| Compound | Case | Method | Remark | Result |
|---|---|---|---|---|
| aqueous-phase C6H5O3⁻ | singlet; ligand, in any protonation state: maltolate | ωB97M-V/SMD//B3LYP-D4 with no outer waters | - | most negative donor-atom IAO charge -0.86 e |
| amorphous multicomponent oxide with In, Ga and Zn cations in a mole ratio of 2:1:2 | H atom (of a hydroxyl; nearest O at 0.985 and 1.82 Å; its O has Zn at 2.11 Å (which has 4 O), In at 2.28 Å (5 O), In at 2.46 Å (5 O)) at an O vacancy holding two H (charge +2; as one H on metal and a hydroxyl; the missing O was bonded to 1 In, 1 Ga and 2 Zn; nearest metals Zn at 1.8 Å, Zn at 2.0 Å, Ga at 2.2 Å, In at 2.9 Å and Zn at 3.3 Å) | HSE06 on r2SCAN geometries | such values missed their lab check, which had only other elements; a learned potential made the glass | ²H C_Q 0.236 MHz; η (EFG) 0.03 |